Compound, System, Theory, Remark, Result
(101)-oriented alpha-cristobalite SiO2 with a silanol number of 4.9 OH/nm2 (all single silanols), "reaction O-ZrI3* + H2O → O-ZrI2(OH)* + HI (co-reactant's ligand exchange; following O-H* + ZrI4 → O-ZrI3* + HI; the grafted Zr is bonded to one O and one OH of the surface), 1.63 nm² cell", transition-state theory on HSE06-D3(BJ)//r2SCAN+rVV10 with a ωB97M-V cluster correction, r2SCAN+rVV10 missed its lab check on barriers, log10 of the first-order rate constant in s⁻¹ for barrier crossing from the adsorbed state at 400 °C 3.9
β-Si3N4(0001) with F and NH coverages of 6.0 and 6.0 nm⁻², "etch step (*N)SiF3 + HF(g) + NH3(g) → *NH + NH3(g) + SiF4(g) (HF breaking the last Si-N back bond, with NH3 as the proton's relay; once the site has reacted with 2 HF), 1.50 nm² cell", transition-state theory on RPBE//r2SCAN+rVV10, r2SCAN+rVV10 missed its lab check on barriers; this method's largest rise lies between other states, log₁₀ k (s⁻¹) for the step from an intermediate at 25 °C -2.5; log₁₀ k (s⁻¹) for the step from an intermediate at 250 °C 4.1
"Ge(100)-(2×1), with one OH and one H on each dimer, and every OH on the same side of the row", "reaction O-H* + SiH2Cl2 → O-SiH2Cl* + HCl (first ligand exchange), 1.28 nm² cell", transition-state theory on ωB97M-V//r2SCAN+rVV10, r2SCAN+rVV10 missed its lab check on barriers, "log₁₀ of the first-order rate constant for reaction from the adsorbed state, in s⁻¹, at 300 °C 10.9; log₁₀ of the first-order rate constant for reaction from the adsorbed state, in s⁻¹, at 400 °C 11.2"
I-terminated Si(100)-(2×1) (one I per dimer atom), "etch step (*Si)2(*SiI)SiI + H2O(g) + H2O(g) → (*Si)2(*SiI)Si(OH) + HI(g) + H2O(g) (H2O replacing I, with a second H2O as the proton's relay), 1.18 nm² cell", transition-state theory on rev-vdW-DF2//r2SCAN+rVV10, r2SCAN+rVV10 missed its lab check on barriers; a higher saddle may lie on the way; includes the strain of a crowded layer, base-10 logarithm of the first-order rate constant in s⁻¹ for reaction of the adsorbed reactant at 25 °C -7.2; base-10 logarithm of the first-order rate constant in s⁻¹ for reaction of the adsorbed reactant at 250 °C -0.8; base-10 logarithm of the first-order rate constant in s⁻¹ for reaction of the adsorbed reactant at 600 °C 2.5
bare (-111) surface of monoclinic HfO2, "reaction MeOH → OMe* + H* (dissociative adsorption), 1.31 nm² cell", transition-state theory on r2SCAN+rVV10, this method missed its lab check on barriers, log10 of the first-order rate constant in s⁻¹ for barrier crossing from the adsorbed state at 100 °C 10.6; log10 of the first-order rate constant in s⁻¹ for barrier crossing from the adsorbed state at 200 °C 11.0; log10 of the first-order rate constant in s⁻¹ for barrier crossing from the adsorbed state at 300 °C 11.3; log10 of the first-order rate constant in s⁻¹ for barrier crossing from the adsorbed state at 400 °C 11.5
"Si0.5Ge0.5(100) with Si–OH and Ge–H on every dimer, alternating between the two sides of the row", "etch step (*GeH)(*Si)2Si(OH) + HF(g) + H2O(g) → (*Si)2SiF(OH) + *GeH2 + H2O(g) (HF breaking the Si-Ge dimer bond, with H2O as the proton's relay), at the Si that starts bonded to O at 1.66, Si at 2.35, Si at 2.36 and Ge at 2.47 Å, whose 2.47 Å bond breaks, 1.22 nm² cell", transition-state theory on HSE06-D3(BJ)//r2SCAN+rVV10 with a ωB97M-V cluster correction, r2SCAN+rVV10 missed its lab check on barriers; one random arrangement of the alloy, base-10 logarithm of the first-order rate constant in s⁻¹ for reaction of the adsorbed reactant at 25 °C -3.8; base-10 logarithm of the first-order rate constant in s⁻¹ for reaction of the adsorbed reactant at 250 °C 2.4; base-10 logarithm of the first-order rate constant in s⁻¹ for reaction of the adsorbed reactant at 600 °C 5.6
bare Co(0001), "reaction AlMe* → Al* + Me* (further dissociation; following AlMe3 → AlMe2* + Me* and then AlMe2* → AlMe* + Me*; the grafted Al is bonded to three Co of the surface), 0.84 nm² cell", transition-state theory on rev-vdW-DF2//r2SCAN+rVV10, not checked against measurements, "log10 of the rate coefficient for crossing the barrier, in s⁻¹, at 100 °C -4.1; log10 of the rate coefficient for crossing the barrier, in s⁻¹, at 200 °C -0.7; log10 of the rate coefficient for crossing the barrier, in s⁻¹, at 300 °C 1.5; log10 of the rate coefficient for crossing the barrier, in s⁻¹, at 400 °C 3.0"
"(0001) surface of α-Al2O3, hydroxylated with 15.3 bridging OH per nm²", "reaction O-H* + In(NMe2)3 → O-In(NMe2)2* + HNMe2 (first ligand exchange), 1.37 nm² cell", transition-state theory on HSE06-D3(BJ)//r2SCAN+rVV10, r2SCAN+rVV10 missed its lab check on barriers; a barrierless path may exist; the products lie above the transition state, log10 of the first-order rate constant in s⁻¹ for barrier crossing from the adsorbed state at 100 °C 7.3; log10 of the first-order rate constant in s⁻¹ for barrier crossing from the adsorbed state at 200 °C 8.5; log10 of the first-order rate constant in s⁻¹ for barrier crossing from the adsorbed state at 300 °C 9.2; log10 of the first-order rate constant in s⁻¹ for barrier crossing from the adsorbed state at 400 °C 9.8
"amorphous Si2N2O surface with 1.7 NH2/nm², 3.4 OH/nm² and 3.4 NH/nm²", "etch step (*NH)(*O)SiF2 + HF(g) → (*O)SiF3···*NH2 (HF adding across the Si-N back bond; once the site has reacted with 1 HF), at the Si that starts bonded to F at 1.58, F at 1.60, O at 1.62 and N at 1.68 Å, 1.18 nm² cell", transition-state theory on r2SCAN+rVV10, "this method missed its lab check on barriers; a higher saddle may lie on the way; its edge-sharing tetrahedra may be unusually reactive; one patch of a glass that a learned potential made; one site of one small amorphous model; the surface is metastable, as it has a lower form", base-10 logarithm of the first-order rate constant in s⁻¹ for reaction of the adsorbed reactant at 25 °C -11.4; base-10 logarithm of the first-order rate constant in s⁻¹ for reaction of the adsorbed reactant at 250 °C -1.3; base-10 logarithm of the first-order rate constant in s⁻¹ for reaction of the adsorbed reactant at 600 °C 4.1